First-principles data

Crystal & Symmetry & Case & Theory & Result \\
\hline
monoclinic HfZrS$_2$Te$_2$ & Pm & - & PBE+D3(BJ) & lattice parameter a 6.215 angstrom; unit cell dimension b 3.741 angstrom; c-axis length 6.488 angstrom; crystal density 6.483 g/cm³; mean NN distance 2.648 angstrom; β (conventional cell) 90.04 deg \\
tetragonal ZrSiS & P4/nmm & Se$_{\mathrm{S}}$, substituted fraction x = 1/8 & GGA-PBE & ΔE$_{sub}$ 0.52 eV \\
tetragonal NiRuSi$_4$ & P4/mmm & - & r²SCAN & volume per atom 13.9 Å³/atom \\
orthorhombic InAl$_2$As$_2$Sb & Imm2 & - & GGA-PBEsol & computed largest gap near E$_F$ 0.479 eV; computed energy gap between occupied and unoccupied states 0.479 eV \\
trigonal CoNi$_2$Al$_3$ & P-3m1 & Zn$_{\mathrm{Co}}$, substituted fraction x = 1/6 & GGA-PBEsol & ΔE$_{sub}$ 1.09 eV \\
orthorhombic Cs$_2$Se$_3$ & Cmc2$_1$ & - & revPBE & harmonic mean of the directional hole effective masses 2.776 m_e \\
CsGaS$_2$-mC16 & - & - & r²SCAN & heat of formation -1.26 eV atom⁻¹ \\
rhombohedral BiSbSe$_3$ & R3m & 2D sheet, 2-layer-thick film & r²SCAN & computed band gap 0.64 eV \\
monoclinic SnGeSe$_2$ & P2$_1$/m & 2D sheet, 2-layer-thick film & LDA & harmonic mean of the directional hole effective masses 0.237 m_e \\
tetragonal IrCuAl$_4$ (100) & I422 & slab thickness = 12.1 Å & vdW-DF-cx & work function Φ 4.16 eV \\
hexagonal WO$_2$ & P6$_3$/mmc & Cu$_{\mathrm{i}}$ (q = 0), supercell size: 24 atoms & rev-vdW-DF2 & computed largest gap near E$_F$ 1.021 eV; computed energy gap between occupied and unoccupied states 0.000 eV \\
SnC & - & 2D sheet & HSE06 & computed band gap 2.00 eV \\